{"formula": "CuTmAs2", "sg": "P4/nmm, no. 129", "xc": "r²SCAN", "density [g/cm³]": 8.78, "energy above competing phases [meV/atom]": -12, "states at Fermi level [per eV per atom]": 0.19}
{"formula": "Li2V2O9S", "sg": "P-3, no. 147", "case": "spin-paired calculation", "xc": "r²SCAN+U", "density [g/cm³]": 2.24}
{"formula": "FeAgO3", "sg": "Pm-3m, no. 221", "xc": "r²SCAN", "density [g/cm³]": 6.73, "energy above competing phases [meV/atom]": 239, "cohesive energy [eV/atom]": 3.91, "states at Fermi level [per eV per atom]": 0.75}
{"formula": "vacancy-ordered double perovskite rubidium hexachloropalladate", "sg": "Fm-3m, no. 225", "xc": "r²SCAN+rVV10", "density [g/cm³]": 3.46, "energy above competing phases [meV/atom]": -83, "cohesive energy [eV/atom]": 3.03}
{"formula": "dicobalt phosphide (Co2P)", "sg": "Pnma, no. 62", "xc": "r²SCAN", "density [g/cm³]": 7.76, "expt.": "density 7.55 g/cm³ (X-ray)"}
{"formula": "Ti2MoB6", "sg": "R-3m", "xc": "r²SCAN", "density [g/cm³]": 5.55, "energy above competing phases [meV/atom]": 21, "cohesive energy [eV/atom]": 6.67, "states at Fermi level [per eV per atom]": 0.27}
{"formula": "WCr2Si6", "sg": "Fmmm", "xc": "r²SCAN", "density [g/cm³]": 6.84, "energy above competing phases [meV/atom]": 32, "cohesive energy [eV/atom]": 5.02, "states at Fermi level [per eV per atom]": 0.07}
{"formula": "RbRuF6", "sg": "R-3", "xc": "r²SCAN", "density [g/cm³]": 3.98, "energy above competing phases [meV/atom]": -182, "cohesive energy [eV/atom]": 3.94}